Computed values

1. SiO<sub>2</sub>(101) (α-cristobalite, 4.9 single silanols/nm²), band of the Si-O stretch of OH bonded to Si (the higher in wavenumber of 2 such; one mode per cell) at the reacting site before the step Hf-O-H* + SiMe3(NMe2) → Hf-O-SiMe3* + HNMe2 (earlier: HfCl4 binds at O-H and loses Cl as HCl, then H2O replaces the grafted group's Cl with OH, releasing HCl (three times)), supercell cross-section 1.6 nm²: rev-vdW-DF2 (remark: not checked against measurements) IR band intensity per simulation cell (electric field along the surface normal) 70 km/mol